DFT results

At the r2SCAN on HSE06 geometries level, a S–vacancy defect pair (S_{O}–V_{Zn}) in wurtzite ZnO (P63mc) (charge -1, spin 1/2, about Cs symmetry, nucleus: Zn with 3 O at 1.95 to 1.96 Å and 1 S at 2.30 Å, 2.3 Å from the atom with the most spin, mean of 2 alike) (remark: this charge is never the stable one; the isotropic part lacks core polarization) shows a ⁶⁷Zn isotropic hyperfine interaction A_iso of -9.78 MHz and a ⁶⁷Zn anisotropic hyperfine constant b (A∥ = a + 2b) of 2.05 MHz.